DFT results

AgGaGeSe₄ (space group I4̄, tetragonal), (100) face, half a plane of Se termination above half a plane of Se and AgGaGe by r2SCAN+rVV10 -> surface energy γ 0.55 J/m²
AgGaCr₄S₈ (space group F4̄3m, cubic), (110) face, S (out of CrS) termination above Cr (out of CrS), S, AgGaCr₂S₄, S and CrS by r2SCAN -> surface energy γ 0.91 J/m²
chalcopyrite BeSiAs₂, (001) face, half a plane of As termination above BeSi by r2SCAN -> surface energy γ 1.29 J/m²
TiIrSi (space group Pnma, orthorhombic), (210) face, Si termination above Ti by r2SCAN -> surface energy γ 2.23 J/m²
BeGeP2 (space group I-42d), (001) surface, ending in half a plane of P over BeGe by r2SCAN -> surface energy γ 1.25 J/m²
KSb₄F₁₃ (space group I4̄, tetragonal), (100) face, F termination above F, Sb and F by r2SCAN -> surface energy γ 0.21 J/m²
Pt₆B (space group C2/c, monoclinic), (001) face, 3 Pt termination above B by r2SCAN -> surface energy γ 1.57 J/m²
Mg₆Sn₂Ge (space group Immm, orthorhombic), (001) face, half a plane of Mg₂Ge termination above Mg₂Sn by r2SCAN -> surface energy γ 0.74 J/m²
YPd2B2C (space group I4/mmm), (001) surface, ending in half a plane of Pd over B by r2SCAN -> surface energy γ 1.91 J/m²
BaSb2O6 (space group P-31m), (10-10) surface, ending in half a plane of BaO2 over Sb by r2SCAN -> surface energy γ 1.14 J/m²
Ir3Si7 (space group Im-3m), (211) surface, ending in half a plane of Si over 2 Si by r2SCAN -> surface energy γ 1.41 J/m²
Pt5Al3 (space group Pbam), (010) surface, ending in Pt over Al by r2SCAN -> surface energy γ 1.83 J/m²
Rb₂AgVS₄ (space group Fddd, orthorhombic), (010) face, 2 S termination above Rb₂AgV by r2SCAN+rVV10 -> surface energy γ 0.36 J/m²
L12 Fe₃Ga, (111) face, Fe₃Ga termination above Fe₃Ga by r2SCAN -> surface energy γ 1.99 J/m²
UCo₂P₂ (space group P4/nmm, tetragonal), (001) face, half a plane of P termination above Co by r2SCAN -> surface energy γ 2.08 J/m²
MnZr₂Se₄ (space group C2/m, monoclinic), (201) face, Mn₀.₅Se₀.₅ (out of MnSe₂) termination above half a plane of Zr, half a plane of Se, half a plane of Se, half a plane of Zr, Mn₀.₅Se₁.₅ (out of MnSe₂) and Zr by r2SCAN -> surface energy γ 0.55 J/m²
lonsdaleite silicon, (101̄0) face, Si termination above Si by r2SCAN -> surface energy γ 1.35 J/m²; vs measured: Si (Fd-3m): surface energy = 1.23 J/m² ({111} implied)
La₂MgPt₂Zn₃ (space group Cm, monoclinic), (010) face, La₂MgPt₂Zn₃ termination above La₂MgPt₂Zn₃ by r2SCAN -> surface energy γ 1.18 J/m²
Y₃Pt (space group Pnma, orthorhombic), (010) face, Y termination above YPt by r2SCAN -> surface energy γ 1.05 J/m²
Ta₄Nb₃ (space group R3̄m, rhombohedral), (101̄1) face, half a plane of Nb termination above Nb and Ta by r2SCAN -> surface energy γ 2.65 J/m²
Mg₂Ta₂O₇ (space group P1̄, triclinic), (100) face, Mg termination above O by r2SCAN -> surface energy γ 0.99 J/m²
Heusler Rh2CuSn (space group Fm-3m), (111) surface, ending in half a plane of Cu over Rh by r2SCAN -> surface energy γ 1.97 J/m²
B₆C (space group R3̄m, rhombohedral), (0001) face, 3 B termination above C by r2SCAN -> surface energy γ 3.00 J/m²
Sr₂YGaTe₅ (space group Cmc2₁, orthorhombic), (100) face, half a plane of Sr₂YGaTe₅ termination above Sr₂YGaTe₅ by r2SCAN+rVV10 -> surface energy γ 0.72 J/m²
SO3 (space group P21/c), (001) surface, ending in O over O and SO by r2SCAN+rVV10 -> surface energy γ 0.12 J/m²
LiMnFeF6 (space group P321), (10-10) surface, ending in half a plane of F over half a plane of F and F by r2SCAN+U -> surface energy γ 0.71 J/m²
InGaBr₄ (space group P2/c, monoclinic), (010) face, 2 Br termination above In by r2SCAN+rVV10 -> surface energy γ 0.16 J/m²
Mg₃MnH₇ (space group P6₃/mmc, hexagonal), (213̄0) face, half a plane of H termination above 2 H (out of Mg₂H₃), Mg₂H (out of Mg₂H₃), half a plane of H and Mg₂Mn₂ by r2SCAN -> surface energy γ 0.68 J/m²
SrSnS3 (space group Pnma), (100) surface, ending in S over Sr by r2SCAN -> surface energy γ 0.52 J/m²
Sr₃Pd₂Sn₄ (space group C2/m, monoclinic), (001) face, Sr termination above Sn by r2SCAN -> surface energy γ 0.62 J/m²
L12 trinickel silicide, (110) face, half a plane of NiSi termination above 2 Ni by r2SCAN -> surface energy γ 2.55 J/m²
Y₂MgVO₆ (space group P2₁/c, monoclinic), (111) face, 3 O termination above O by r2SCAN+U -> surface energy γ 1.34 J/m²